{"formula": "scheelite LuNbO4", "sg": "I4_1/a, #88", "xc": "DFT-r2SCAN", "formation enthalpy [eV atom⁻¹]": -3.48}
{"formula": "PbZn3Se2Te2", "sg": "Amm2, #38", "xc": "DFT-r2SCAN", "formation enthalpy [eV atom⁻¹]": -0.56}
{"formula": "Mg3Zn3S4Te2", "sg": "P3m1", "xc": "PET-OMat-S (machine-learned potential)", "formation enthalpy [eV atom⁻¹]": -0.85}
{"formula": "CdZn5S4Se2", "sg": "P3m1, #156", "xc": "r2SCAN+rVV10", "remark": "doubtful: it includes the strain energy of another functional's geometry", "formation enthalpy [eV atom⁻¹]": -0.89}
{"formula": "InGa2Al3As6", "sg": "P3m1, #156", "xc": "DFT-r2SCAN", "formation enthalpy [eV atom⁻¹]": -0.51}
{"formula": "Ca4GeP", "sg": "P4/mmm, #123", "xc": "DFT-r2SCAN", "formation enthalpy [eV atom⁻¹]": -0.90}
{"formula": "In3Al2P2As3", "sg": "R3m, #160", "xc": "r2SCAN+SOC", "formation enthalpy [eV atom⁻¹]": -0.46}
{"formula": "LaY3Ag4Te8", "sg": "P1, #1", "xc": "optB88-vdW", "remark": "doubtful: it includes the strain energy of another functional's geometry", "formation enthalpy [eV atom⁻¹]": -0.96}
{"formula": "SnZn3Se3Te", "sg": "R3m, #160", "xc": "optB88-vdW", "remark": "doubtful: it includes the strain energy of another functional's geometry", "formation enthalpy [eV atom⁻¹]": -0.48}
{"formula": "Zr3S3SeTe2", "sg": "Cm, #8", "xc": "DFT (LDA)", "remark": "doubtful: it includes the strain energy of another functional's geometry", "formation enthalpy [eV atom⁻¹]": -1.21}
{"formula": "Zn2TiSnO6", "sg": "R3, #146", "xc": "N12", "formation enthalpy [eV atom⁻¹]": -1.95}
{"formula": "Pb4SnS3TeSe", "sg": "Imm2", "xc": "DFT (LDA)", "formation enthalpy [eV atom⁻¹]": -0.51}
{"formula": "MoAlN2", "sg": "P3m1, #156", "xc": "DFT-PBEsol", "formation enthalpy [eV atom⁻¹]": -0.70}
{"formula": "YSc3C2", "sg": "R-3m, #166", "xc": "PET-MAD-S 1.6 (machine-learned potential)", "formation enthalpy [eV atom⁻¹]": -0.55}
{"formula": "ordered In0.75Ga0.25P", "sg": "P-4m2, #115", "xc": "DFT-PBEsol", "formation enthalpy [eV atom⁻¹]": -0.24}
{"formula": "Mg2LaYNi4Ga4", "sg": "C2/m, #12", "xc": "DFT-PBEsol", "formation enthalpy [eV atom⁻¹]": -0.48}
{"formula": "BeZnGe2As4", "sg": "I-4", "xc": "mBEEF", "remark": "doubtful: it includes the strain energy of another functional's geometry", "formation enthalpy [eV atom⁻¹]": -0.24}
{"formula": "wurtzite GaSb", "sg": "P6_3mc, #186", "xc": "DFT-PBEsol", "formation enthalpy [eV atom⁻¹]": -0.11, "measured": "GaSb (zincblende, F-43m): formation enthalpy -43.9 kJ/mol (300 K)"}
{"formula": "Pt3S2Se4", "sg": "P3m1, #156", "xc": "revTPSS", "remark": "doubtful: it includes the strain energy of another functional's geometry", "formation enthalpy [eV atom⁻¹]": -0.31}
{"formula": "NbSi2C3", "sg": "I-4m2, #119", "xc": "DFT-PBEsol", "formation enthalpy [eV atom⁻¹]": 0.09}
{"formula": "FeRh3AlGa", "sg": "I4/mmm, #139", "xc": "DFT-PBEsol", "formation enthalpy [eV atom⁻¹]": -0.61}
{"formula": "SrScGa2", "sg": "Amm2, #38", "xc": "DFT-HSE06", "remark": "doubtful: it includes the strain energy of another functional's geometry", "formation enthalpy [eV atom⁻¹]": -0.40}
{"formula": "HgInI", "sg": "F-43m", "xc": "SevenNet-l3i5 (machine-learned potential)", "formation enthalpy [eV atom⁻¹]": -0.24}
{"formula": "Zr4In2CO", "sg": "P-3m1, #164", "xc": "DFT-PBEsol", "formation enthalpy [eV atom⁻¹]": -1.12}